Calculated properties

At the r2SCAN+D3(BJ) level, rhombohedral Ag2TeBr6 (R-3) (R-3-ordered, unlike-pair fraction 33%) shows a calculated energy gap of 0.00 eV. According to PBEsol, M'-type yttrium tantalate has a static relative permittivity of 16.3. At the r2SCAN+rVV10 level, cubic Pb2AlBiO6 (Fm-3m) shows a V/N of 12.6 A^3/atom. According to LDA, L10 CoPt (P4/mmm) (-1.5% biaxial strain in the (001) plane) (remark: doubtful) has an energy relative to the unstrained structure of 8.529 meV per atom. At the HSE06 level, Ba2GaO3Br (P4/nmm) (at 3 GPa) shows a lattice parameter a of 3.995 Å, a c of 15.68 Å, a density ρ of 6.268 g cm⁻³, a nearest-neighbor distance averaged over all atoms of 2.326 Å, a minimum first-shell coordination distance d_min of Ba of 2.645 Å and a first-shell Ba bond distance (max.) of 2.836 Å. At the r²SCAN level, trigonal Pb5SnS3Te3 (P3m1) shows a calculated energy gap of 0.64 eV. At the PBEsol level, cubic RhBiSe (P213) (at 6 GPa) shows a V/N of 19.7 A^3/atom. According to PBEsol, Li2CdGeTe4 (I-42m) (remark: without LO-TO splitting) has a maximum zone-center phonon frequency (no LO-TO splitting) of 359 cm-1. At the PET-MAD-S 1.6 (machine-learned potential) level, RhSn2 (Fddd) (remark: without LO-TO splitting) shows a maximum zone-center phonon frequency (no LO-TO splitting) of 202 cm-1. According to PBEsol, tetragonal ordered Sn0.25Ge0.75 (P-4m2) (remark: without LO-TO splitting) has a maximum zone-center phonon frequency (no LO-TO splitting) of 254 cm-1. According to r²SCAN, trigonal In2Al6As7P (P3m1) has a CBM effective mass of 0.33 m₀. At the HSE06 level, tetragonal K2InGaTe4 (I-4) (I-4-ordered, unlike-pair fraction 100%) shows a V/N of 39.2 A^3/atom.